Computed values

Within DFT (r2SCAN), a regular Si-O bond near the Si4O5N2/Si(001) interface (1.4 Å into the amorphous Si4O5N2 from interface 1, total charge 0, reaction: among the atoms of Si-O + H2, a step that breaks H-H and forms Si-H and O-H) (remark: one path at one site in one model; a more direct path may be much lower; not checked against measurements) is found to have a transition-state energy, E_TS, with the bare neutral site and H2 in the gas phase as the energy zero of 2.74 eV.
an O vacancy near the interface of orthorhombic Hf0.5Zr0.5O2(100) on amorphous Al2O3 (5.9 Å into the orthorhombic Hf0.5Zr0.5O2 from interface 1, total charge 0, reaction: among the atoms of the O vacancy + H2, a step that breaks Zr-H and Hf-H and forms Hf-H) was studied in hybrid DFT (HSE06) (remark: one path at one site in one model; a more direct path may be much lower; a doubtful saddle; no saddle lies above both ends; not checked against measurements), where its transition-state energy, E_TS, with the bare neutral site and H2 in the gas phase as the energy zero equals -0.26 eV.